{"formula": "Mo(N(CH3)2)3 adsorbed on Si-terminated tetragonal MoSi2(112) precovered with 14.5 Si per nm²", "case": "surface cell area 1.65 nm²", "xc": "r2SCAN+rVV10//rev-vdW-DF2", "remark": "the same calculation in rev-vdW-DF2 missed its lab check on clean surfaces; the surface itself rearranges; an adsorbed state may be short-lived; the search may have missed a lower arrangement of the layer", "formation energy relative to Mo(s), CH4(g), NH3(g) and H2(g) [eV]": 5.44, "shift in adsorption energy vs. the clean surface (positive if weaker) [eV]": 2.04}
{"formula": "interstitial O2 in an amorphous In–Ga–Zn oxide with atomic ratio In:Ga:Zn = 2:1:2", "case": "at a site beside a void where it rests at charge 0 as a triplet O2 molecule, with O bonded to Zn at 2.35 Å, and O bonded to In at 2.56 Å, Fermi level at the conduction band minimum, against O2 gas", "xc": "HSE06 (relaxed in HSE06)", "remark": "a learned potential made the glass; not checked against measurements, and a related check on crystals missed; without dispersion; one site in one model", "E^f (q = 0) [eV]": 1.38, "E^f (q = -1) [eV]": 0.78, "E^f (q = -2) [eV]": 0.34}
{"formula": "Al(Me-amd)Cl adsorbed on Al/Sc-terminated Al3Sc(111)", "case": "Me-amd: N,N'-dimethylacetamidinate", "xc": "rev-vdW-DF2", "remark": "this method missed its lab check", "formation energy w.r.t. Al(s) + CH4(g) + NH3(g) + HCl(g) + H2(g) [eV]": 0.91}
{"formula": "interstitial oxygen near the interface between amorphous Al2O3 and the underlying amorphous InGaZnO4", "case": "5.0 Å into the amorphous Al2O3 from interface 2, bonded to 2 Al + 1 O at charge 0, bonded to 3 Al at charge -2, Fermi level at the VBM of amorphous InGaZnO4, against O2 molecules", "xc": "HISS", "remark": "one site in one model; not checked against measurements", "defect formation energy E_f for q = 0 [eV]": 0.60, "defect formation energy E_f for q = -2 [eV]": 5.99}